Ga1 In1 O4 Zn1 (space group P2/m, no. 10), hafnium incorporated on the indium sublattice next to an oxygen self-interstitial (Hf(In)–O(i)), with its cations ordered, on the In site with 6 O neighbours at a mean 2.19 Å, net spin 0 μB at charge +1 and 1 μB at charge 0, in a metastable form at charge +1 by HISS (remark: one charge is never the lowest (negative U); this method missed its lab check) -> ε(+1/0) − E_v 3.11 eV, E_c − ε(+1/0) 0.94 eV
α-Bi2Te3, titanium incorporated on the bismuth sublattice (TiBi) by HSE (remark: spin-orbit coupling matters here, and is left out; less sure for a partly filled d or f shell; this method missed its lab check) -> ε(+1/0) − E_v 0.19 eV, E_c − ε(+1/0) 0.67 eV
Al1 N1, calcium incorporated on the aluminum sublattice next to magnesium incorporated on the aluminum sublattice (CaAl–MgAl), in its lowest form at each charge by r²SCAN (remark: the spin is unsure; its two charges lie on unlike sites or axes; not checked against measurements) -> ε(0/-1) − E_v 0.50 eV, pressure coefficient of ε(0/-1) − E_V 0 meV/GPa, d[E_C − ε(0/-1)]/dP 42 meV/GPa
4H-SiC, magnesium incorporated on the silicon sublattice next to antisite silicon on the carbon sublattice (MgSi–SiC), on the quasi-cubic site of C and the quasi-cubic site of Si, net spin 1 μB at charge -1 and 0 μB at charge -2 by r²SCAN (remark: the pair isn't bound at some charges; this method missed its lab check) -> ε(-1/-2) − E_v 2.02 eV, E_c − ε(-1/-2) 0.59 eV
hexagonal La2O3, iron incorporated on the lanthanum sublattice (FeLa), net spin 7 μB at charge +2 and 6 μB at charge +1 by DD-r²SCAN (remark: the host itself traps this carrier about as well) -> ε(+2/+1) − E_v 1.15 eV, E_c − ε(+2/+1) 4.88 eV
hexagonal MoTe2, nickel interstitial (Ni(i)) by G₀W₀@r²SCAN + r²SCAN+rVV10 relaxation energies (remark: a lower state may be missing; less sure for a partly filled d or f shell; not converged with the cell's size; not checked against measurements) -> ε(+1/0) − E_v 0.14 eV
monoclinic HfO2 (space group P21/c, no. 14), vacant hafnium site next to the hydrogen interstitial (Va(Hf)–H(i)), net spin 0 μB at charge +1 and 1 μB at charge 0, in a metastable form at charge +1 by DD-r²SCAN (remark: may be a broken-symmetry spin state; the host itself traps this carrier about as well) -> ε(+1/0) − E_v 0.66 eV, E_c − ε(+1/0) 5.92 eV
Si, substitutional bismuth impurity next to a silicon self-interstitial (Bi(Si)–Si(i)), in its lowest form at each charge by DD-r²SCAN -> ε(0/-1) − E_v 0.85 eV, pressure coefficient of ε(0/-1) − E_V -13 meV/GPa, d[E_C − ε(0/-1)]/dP -4 meV/GPa
MgAl2O4 spinel (space group Fd-3m), interstitial Ta by DD-RSH-CAM (remark: a lower state may be missing; spin-orbit coupling matters here, and is left out; less sure for a partly filled d or f shell; the host's gap may be too wide; this method missed its lab check) -> ε(+1/0) − E_v 7.65 eV, E_c − ε(+1/0) 1.58 eV
bixbyite In2O3, nitrogen incorporated on the oxygen sublattice next to tungsten incorporated on the indium sublattice (NO–WIn), in its lowest form at each charge by r²SCAN (remark: the pair may not be bound; one charge would lose its carrier to a band; not checked against measurements) -> ε(+4/+2) − E_v -0.26 eV, pressure coefficient of ε(+4/+2) − E_V -32 meV/GPa, d[E_C − ε(+4/+2)]/dP 66 meV/GPa
α-quartz SiO2, sulfur incorporated on the oxygen sublattice next to tin incorporated on the silicon sublattice (SO–SnSi), net spin 0 μB at charge 0 and 1 μB at charge -1 by HISS (remark: this method missed its lab check) -> ε(0/-1) − E_v 6.99 eV, E_c − ε(0/-1) 1.99 eV
H_ad–Ru_Mo complex, free-standing 2H-phase MoS2 single layer by r²SCAN+rVV10 + SOC (remark: such values missed their lab check) -> ε(+1/0) − E_v 0.79 eV, E_c − ε(+1/0) 0.93 eV, position of the +1/0 defect transition level relative to E_vac -5.33 eV, ε(0/-1) − E_v 1.64 eV, E_c − ε(0/-1) 0.09 eV, position of the 0/-1 defect transition level relative to E_vac -4.48 eV
an extra Co atom in amorphous Ta2O5, mean over cells' lowest sites by r²SCAN+rVV10 on r²SCAN geometries (remark: not checked against measurements; a learned potential made the glass) -> ε(+3/+2) − E_v 0.92 eV, ε(+2/+1) − E_v 2.87 eV
Hf1 O4 Zr1 (space group Pc, no. 7), gold incorporated on the hafnium sublattice (AuHf), net spin 1 μB at charge 0 and 0 μB at charge -1 by HSE -> ε(0/-1) − E_v 1.49 eV, E_c − ε(0/-1) 4.13 eV
N on Se's site beside N on Se's site across the layer in free-standing monolayer 2H-MoSe2 by r²SCAN+rVV10 (remark: such values missed their lab check) -> ε(0/-1) − E_v 1.38 eV, E_c − ε(0/-1) 0.19 eV, position of the 0/-1 defect transition level relative to E_vac -4.20 eV, ε(-1/-2) − E_v 1.56 eV, E_c − ε(-1/-2) 0.01 eV, position of the -1/-2 defect transition level relative to E_vac -4.02 eV
HfSiO4 (space group I41/amd), Gd on Si's site by DD-RSH-CAM (remark: this method missed its lab check; 4f levels left out) -> ε(+2/+1) − E_v 2.29 eV, E_c − ε(+2/+1) 6.61 eV
alpha-MoO3, aluminum interstitial (Al(i)) by HSE (remark: a lower state may be missing; a charge may not be stable; the host's gap is unsure; this method missed its lab check) -> ε(+2/+1) − E_v 2.45 eV, E_c − ε(+2/+1) 1.06 eV, ε(+1/0) − E_v 2.66 eV, E_c − ε(+1/0) 0.86 eV
free-standing hexagonal BN monolayer with one B atom replaced by Y by dielectric-dependent range-separated hybrid r²SCAN (remark: such values missed their lab check) -> ε(+1/0) − E_v 0.67 eV, position of the +1/0 defect transition level relative to E_vac -7.18 eV
single Ni adatom on a freestanding 1T-SnSe2 monolayer by rev-vdW-DF2 (remark: the adatom has sunk in, nearly as a split interstitial; such values missed their lab check) -> ε(+1/0) − E_v 0.11 eV, E_c − ε(+1/0) 0.61 eV, position of the +1/0 defect transition level relative to E_vac -6.07 eV
monoclinic ZrO2, manganese incorporated on the zirconium sublattice (MnZr), net spin 4 μB at charge +1 and 3 μB at charge 0 by HISS (remark: the spin is unsure; the host itself traps this carrier about as well; this method missed its lab check) -> ε(+1/0) − E_v 1.21 eV, E_c − ε(+1/0) 4.93 eV
C1 N4 Si2 (space group Aea2, no. 41), lanthanum incorporated on the silicon sublattice (LaSi) by DD-RSH-CAM (remark: the carriers may be the host's own; less sure for a partly filled d or f shell; this method missed its lab check) -> ε(0/-1) − E_v 2.12 eV, E_c − ε(0/-1) 5.33 eV
zinc-blende ZnS (space group F-43m), interstitial Co by G₀W₀@r²SCAN + r²SCAN relaxation energies (remark: a lower state may be missing; less sure for a partly filled d or f shell; a charge may not be stable; the host's gap may be too narrow; not converged with the cell's size; not checked against measurements) -> ε(0/-1) − E_v 3.74 eV
MgZnO2 (space group Pmc21), interstitial Si, an ordered alloy by r²SCAN with HSE06 band edges (remark: a lower state may be missing; an unsure finite-size correction; the host's gap may be too narrow) -> ε(+4/+2) − E_v 2.67 eV, E_c − ε(+4/+2) 1.19 eV
Al1 Ga3 P4 (space group P-43m, no. 215), calcium incorporated on the aluminum sublattice (CaAl), an ordered alloy by DD-RSH-CAM (remark: not converged with the cell's size; this method missed its lab check) -> ε(0/-1) − E_v 0.39 eV, E_c − ε(0/-1) 1.98 eV
rutile TiO2 (space group P42/mnm), Co on Ti's site, net spin 4 μB at charge -1 and 3 μB at charge -2 by DD-r²SCAN (remark: the spin is unsure; depends on the cell's size) -> ε(-1/-2) − E_v 1.42 eV, E_c − ε(-1/-2) 2.06 eV
Cd1 Mg3 Te4 (space group P-43m, no. 215), chlorine interstitial (Cl(i)), an ordered alloy by HSE (remark: a lower state may be missing; spin-orbit coupling matters here, and is left out; the host's gap may be too narrow; the guest may have taken a host atom's site; this method missed its lab check) -> ε(+1/-1) − E_v 0.93 eV, E_c − ε(+1/-1) 1.83 eV
orthorhombic Ta3N5, lead incorporated on the tantalum sublattice (PbTa), on the 8f site with 6 N neighbours at a mean 2.09 Å by HSE (remark: spin-orbit coupling matters here, and is left out; not checked against measurements) -> ε(+3/-1) − E_v 1.03 eV, E_c − ε(+3/-1) 1.24 eV
O4 Si1 Zr1 (space group I41/amd, no. 141), nitrogen incorporated on the oxygen sublattice (NO), net spin 1 μB at charge +4 and 2 μB at charge +3 by r²SCAN (remark: it has rearranged away from the named sites; the same atoms are lower as another defect; one charge is never the lowest (negative U); this method missed its lab check) -> ε(+4/+3) − E_v 2.11 eV, E_c − ε(+4/+3) 3.13 eV
Ge4 S1 Se3 (space group P-1, no. 2), carbon incorporated on the selenium sublattice (CSe), an ordered alloy, on the 2i site with 3 Ge neighbours at a mean 2.57 Å by DD-RSH-CAM (remark: may be too deep; a less sure level) -> ε(0/-1) − E_v 0.19 eV
Ga1 N1, calcium incorporated on the gallium sublattice next to phosphorus incorporated on the nitrogen sublattice (CaGa–PN), net spin 0 μB at charge +1 and 1 μB at charge 0, in a metastable form at charge +1 by r²SCAN (remark: it has rearranged away from the named sites; this method missed its lab check) -> ε(+1/0) − E_v 0.08 eV, E_c − ε(+1/0) 2.28 eV
extra Co atom in amorphous SiOₓ with x = 1.5, mean over cells' lowest sites by DD-PBE0 on r²SCAN geometries (remark: not checked against measurements; the glass is a bond-switching model; an electronic state is unsure) -> ε(0/-1) − E_v 4.10 eV
Al1 As8 Ga7 (space group F-43m, no. 216), tantalum interstitial (Ta(i)), an ordered alloy by HSE (remark: a lower state may be missing; spin-orbit coupling matters here, and is left out; less sure for a partly filled d or f shell; this method missed its lab check) -> ε(+2/+1) − E_v 0.85 eV, E_c − ε(+2/+1) 0.63 eV, ε(+1/0) − E_v 1.29 eV, E_c − ε(+1/0) 0.19 eV